Simulation summary

formula & symmetry & case & theory & remark & result & experiment \\
\hline
Cu2ZnGeTe4 & I-42m & Ti substituting for Zn, 1 in 4 & PBEsol+DMFT & - & largest persistent d-electron local moment in the paramagnet 1.364 Bohr magnetons; maximum instantaneous local moment of a d shell 1.985 Bohr magnetons & - \\
SrPdNiZn & R3m & - & DFT-PBEsol & - & lowest optical phonon frequency at Γ (imaginary shown as negative) 69.91 cm⁻¹ & - \\
Y2TaPt9 & P4/mmm & Gd substituting for Y, 1 in 4 & DFT-PBEsol & - & lattice parameter a 4.028 Å; c-axis lattice parameter 12.10 Å; average distance from the dopant site to its 12 nearest neighbors 2.888 Å; relative change in volume per atom 0.253 % & - \\
RhPCl2 & - & Te substituting for P in a sheet, 1 in 9 & DFT (r2SCAN) & - & net magnetic moment of the simulation cell (spin only) 1 Bohr magnetons; maximum atom-resolved spin moment 0.278 Bohr magnetons & - \\
ScRhZn4 & F-43m & - & DFT (r2SCAN) & - & calculated maximum gap around the Fermi energy 0.477 eV; calculated E$_{LUMO}$ − E$_{HOMO}$ 0.477 eV & - \\
Ag$_6$Cu intermetallic & I4/mmm & V$_{\mathrm{Ag}}$[0] (site 2 of 3), 35-atom simulation cell & DFT (r2SCAN) & - & mean outward relaxation of the nearest neighbours around the defect -0.033 Å; largest displacement magnitude among host-lattice atoms 0.038 Å & - \\
lanthanum platinum telluride La$_7$Pt$_2$Te$_2$ & Imm2 & - & vdW-DF & - & density of states N(E) averaged over approximately E$_F$ ± 0.4 eV 1.140 states/eV per atom & - \\
hafnium copper germanide Hf$_2$CuGe & P2$_1$/m & (010) surface plane, t$_{film}$ = 11.2 Å & HSEsol & - & density of states N(E) averaged over approximately E$_F$ ± 0.2 eV 0.612 states/eV per atom & - \\
lithium thallium aluminum selenide Li$_2$TlAlSe$_4$ & C2 & - & hybrid DFT (HSE06) & - & calculated energy gap 2.49 eV & - \\
PtSTe & P2$_1$/m & - & hybrid DFT (HSE06) & - & calculated energy gap 0.00 eV & - \\
YCoSn & Pnma & (100) surface, 10.8 Å film & DFT (r2SCAN) & - & surface energy σ 1.46 J/m2 & - \\
hafnium titanium rhodium silicide HfTiRh$_2$Si$_2$ & Pmn2$_1$ & - & r2SCAN+SOC & - & enthalpy of formation -1.07 eV/atom & - \\
ZrPtZnIn intermetallic & F$\bar{4}$3m & - & DFT-PBEsol & - & elastic stiffness coefficient c$_{44}$ 67.73 GPa; VRH Poisson's ratio 0.381; longitudinal sound velocity v$_l$ (polycrystalline) 4.189 km/s; aggregate shear-wave velocity V$_S$ 1.835 km/s; Debye temperature from elastic wave velocities 237.5 K & - \\
WMo2AlN4 & P3m1 & neutral Mo vacancy (site 1 of 2), 32-atom cell, from the pure elements & DFT-PBEsol & - & formation energy 1.58 eV & - \\
PdPtCu2O4 & P2/m & - & PET-MAD-S 1.6 (machine-learned potential) & - & average volume per atom 11.2 Å³/atom & - \\
Cu2CdSiS4 & Pmn21 & Bi substituting for Cu, 25% Bi & hybrid DFT (HSE06) & - & calculated maximum gap around the Fermi energy 0.850 eV; calculated E$_{LUMO}$ − E$_{HOMO}$ 0.850 eV & undoped Cu2CdSiS4 (orthorhombic, Pmn21): band gap 2.45 eV \\
Ca2 O6 Pd1 Pt1 & P312, no. 149 & - & LAK & - & ΔE$_{mix}$ vs. P6322 CaPdO$_3$ and P6322 CaPtO$_3$ -2.472 meV per atom & - \\
NaGaSi & P63/mmc & (11-20) surface, 8.2 Å film & HISS & - & ionization potential 4.36 eV & - \\
Al$_2$CNTa$_4$(11$\bar{2}$0) slab & P$\bar{3}$m1 & t$_{film}$ = 4.5 Å & r2SCAN+SOC & doubtful: it includes the strain energy of another functional's geometry & surface energy σ 2.57 J/m2 & - \\
Ag$_2$As$_6$Si$_3$Sn & P1 & - & DFT (r2SCAN) & - & modulus of rigidity (Hill average) 29.72 GPa; Young's modulus (Voigt–Reuss–Hill average) 77.39 GPa; highest Γ-point phonon frequency of the simulation cell 404.6 cm⁻¹; ΔE$_{mix}$ vs. Cc AgSn$_2$As$_3$ and Cc AgSi$_2$As$_3$ 10.90 meV per atom; VRH Poisson's ratio 0.302; longitudinal sound velocity v$_l$ (polycrystalline) 4.529 km/s & - \\
La2Ag2Al3 & C2/m & Ni substituting for Al (5-fold site), 1 in 12 & DFT (LDA) & - & density of states N(E) averaged over approximately E$_F$ ± 0.4 eV 0.633 states/eV per atom & - \\
wurtzite-stannite Cu$_2$GeS$_4$Zn & Pmn2$_1$ & vanadium at the Zn position, substituted fraction x = 1/4 & DFT-PBEsol & - & substitution energy 1.00 eV & - \\
copper phosphide Cu$_2$P & Fm$\bar{3}$m & (111) surface plane, t$_{film}$ = 15.6 Å & BLYP & - & electron work function 4.56 eV & - \\
ordered CdSe$_{0.125}$Te$_{0.875}$ & R3m & - & WC & doubtful: it includes the strain energy of another functional's geometry & enthalpy of formation -0.35 eV/atom & - \\
CaZrAsPO8 & Cm & - & DFT-PBEsol & - & enthalpy of formation -2.55 eV/atom & - \\
AuAlS2 & P42/m & (101) surface, 12.5 Å film & r2SCAN+SOC & doubtful: it includes the strain energy of another functional's geometry & surface energy σ 0.40 J/m2 & - \\
NiFe intermetallic & P4/nmm & (100) surface plane, t$_{film}$ = 7.3 Å & DFT (LDA) & - & magnetization M 1.59 Bohr magnetons per atom & - \\
AcILa$_2$O$_4$ & P4/mmm & - & hybrid DFT (HSE06) & - & average volume per atom 21.8 Å³/atom & - \\
VCo3 & Pm-3m & As substituting for V, 1 in 8 & optPBE-vdW & doubtful: it includes the strain energy of another functional's geometry & substitution energy 0.91 eV & - \\
HfIrCuAl intermetallic & F$\bar{4}$3m & - & vdW-DF-cx & doubtful: it includes the strain energy of another functional's geometry & enthalpy of formation -0.65 eV/atom & - \\
tantalum vanadium silicide TaV$_2$Si$_6$ & C222 & - & DFT (LDA) & - & density of states N(E) averaged over approximately E$_F$ ± 0.2 eV 0.490 states/eV per atom & - \\
ScAu$_2$AgGa$_2$ intermetallic & P$\bar{3}$m1 & (11$\bar{2}$0) surface plane, t$_{film}$ = 6.7 Å & DFT (LDA) & - & electron work function 4.84 eV & - \\